Calculated properties

Calculations on ZrNb₂Ti₃Ge₂Si [#38] with PET-MAD-S 1.6 (machine-learned potential) yield an E_f of -0.73 eV atom⁻¹.
Calculations on Cd₆Zn₂S₂AsSe₅ [#6] (near pair) with SevenNet-0+D3(BJ) (machine-learned potential) yield a pair binding energy (negative = bound) of 0.052 eV.
Calculations on Ta₂WTiC₄ [#119] with GGA-PBEsol yield an elastic stiffness constant C33 of 774.1 GPa, an elastic stiffness constant C44 of 185.4 GPa, a Poisson's ratio (Voigt–Reuss–Hill average) of 0.222, a longitudinal wave velocity of the polycrystalline aggregate of 7.152 km/s, a polycrystalline shear wave velocity of 4.276 km/s and a θD from the mean sound velocity of 643.6 K.
Calculations on PtZn₈ [#139] with r2SCAN+D3(BJ)+SOC (remark: doubtful: it includes the strain energy of another functional's geometry) yield an E_f of -0.15 eV atom⁻¹.
With HSE, we obtain for LaYSc₆ [#187] an E_f of 0.04 eV atom⁻¹.
With r²SCAN, we obtain for a (0001)-oriented film of Co₂Se₃ (thickness ~10 Å, Mn replacing the outermost Co atoms) a calculated bandgap energy of 0.00 eV.
With GGA-PBEsol, we obtain for Mg substituting for Cd in cubic perovskite CsCdF3 [Pm-3m] (1 in 7) an energy of substitution of -3.96 eV.
Calculations on TaMoS4 [Amm2] with rev-vdW-DF2 yield an electronic density of states near the Fermi level (within about 0.4 eV) of 0.352 states/eV per atom.
With LDA, we obtain for the (010) surface plane of Pb₃SnS₄ [#11] (film thickness 4.1 Å) an E_vac − E_CBM of 3.60 eV.
With r²SCAN, we obtain for a Te-for-Se substitution (Te_Se) in a sheet of Hf₂S₃Se (1 of 6 replaced) an ionisation energy of 6.29 eV.
With HSE, we obtain for the (010) surface plane of Ag₃Cd₂BiO₆ [#12] (film thickness 5.1 Å) (remark: doubtful: this k-mesh is coarse for a metal) an ionisation energy of 5.67 eV.
Calculations on YNbN₂ [#194] with r²SCAN yield an average volume per atom of 12.2 A^3/atom.
Calculations on Mg₈LaAg₄ [#139] with LDA yield an E_f of -0.23 eV atom⁻¹.
Calculations on the (010) surface plane of double perovskite La₂NiTiO₆ (film thickness 11.1 Å) with r²SCAN yield a largest atomic spin magnetic moment of 1.659 Bohr magnetons.
With r²SCAN, we obtain for a Na-for-K substitution (Na_K) in K₃Ir₂O₆ [#148] (1 of 12 replaced) a lattice parameter along the a axis of 10.74 Å, a cell parameter along the c axis of 10.59 Å, a mean distance between the dopant and its 6 nearest neighbours of 2.617 Å and a volumetric strain based on volume per atom of -1.355 %.
Calculations on Ag₂TeI₄ [#87] with r²SCAN (remark: doubtful) yield a mh* (harmonic average over directions) of 1.411 m_e.
With r²SCAN, we obtain for the (001) surface plane of Ti₅VIr₆ [#71] (film thickness 18.2 Å) a γ_surf of 2.71 J/m^2.
Calculations on Mg₄Pt₂InAl [#187] with r²SCAN yield a calculated bandgap energy of 0.00 eV.
Calculations on the (110) surface plane of Fe₂Co [#139] (film thickness 4.0 Å) with PBEsol+DMFT yield a maximum long-time d-shell magnetic moment in the paramagnetic phase of 2.531 Bohr magnetons and a largest instantaneous d-shell moment m_inst of 2.759 Bohr magnetons.
With HSE06+D3(BJ), we obtain for TaSn2S4Se2 [C2/m] an electronic density of states near the Fermi level (within about 0.2 eV) of 0.153 states/eV per atom.
With r²SCAN, we obtain for the (010) surface plane of Cs₂AgNbS₄ [#70] (film thickness 7.0 Å) an E_vac − E_CBM of 2.32 eV.
Calculations on Na2Cu2CrTe4 [C2/m] with MACE-MPA-0 (machine-learned potential) (remark: without LO-TO splitting) yield a highest optical phonon frequency at Γ of 188 cm^-1.
Calculations on Ge6TeS5 [Cm] with GGA-PBEsol yield an average bond length from S to its 6 closest atoms of 2.733 Å.
With r2SCAN+D3(BJ), we obtain for a neutral Rb monovacancy (V_Rb) in RbBrCl₂ [#166] (48-atom supercell, referenced to the pure elements) (remark: doubtful: it includes the strain energy of another functional's geometry) a formation energy E_f of 5.55 eV.
With HSE, we obtain for the (11-20) surface plane of PtPdAgB [#160] (film thickness 9.2 Å) an electronic density of states near the Fermi level (within about 0.2 eV) of 0.227 states/eV per atom.
With r2SCAN+rVV10, we obtain for Na₂CrO₄ [#121] (remark: doubtful) a mh* (harmonic average over directions) of 8.714 m_e.
Calculations on an I-for-Te substitution (I_Te) (3-fold site) in Sn₂Ge₂Se₃Te [#6] (1 of 4 replaced) with r²SCAN yield a calculated max. energy gap near EF of 0.711 eV and a calculated energy gap between occupied and unoccupied states of 0.000 eV.
Calculations on LaIr₂O₆ [#162] with r²SCAN yield an E_f of -1.67 eV atom⁻¹.
With r²SCAN, we obtain for Mg₂Ge₂P₃Sb [#5] an average bond length from Mg to its 4 closest atoms of 2.610 Å.
With PBEsol+SOC, we obtain for the (100) surface plane of PdNi₄Cu₄ [#139] (film thickness 7.6 Å) an electronic density of states near the Fermi level (within about 0.2 eV) of 1.174 states/eV per atom, a largest atomic spin magnetic moment of 0.634 Bohr magnetons and a maximum magnitude of the site-projected orbital moment of 0.067 Bohr magnetons.
Calculations on the (110) surface plane of Ti₂MoAl [#123] (film thickness 11.4 Å) with HSEsol+SOC yield an electronic density of states near the Fermi level (within about 0.2 eV) of 0.658 states/eV per atom.
Calculations on a neutral Y-on-Ni antisite in Y5NiPb3 [P63/mcm] (36-atom cell) with LDA yield an electronic density of states near the Fermi level (within about 0.4 eV) of 0.811 states/eV per atom.